Computed values

Cu (Fm-3m), Zr-N pair (Zr on Cu's site and interstitial N), 108-site supercell, 1.99 Å apart, sharing 4 host neighbours, N beside 5 Cu by r2SCAN → relaxation volume difference ΔΩ_rel (pair minus sum of isolated defects) 0.9 Å3, maximum host-atom displacement 0.18 Å, Bader charge on Zr 1.64 e, minimum Zr-Cu distance 2.60 Å, displacement of Zr from the ideal lattice site 0.13 Å, Bader charge on N -1.34 e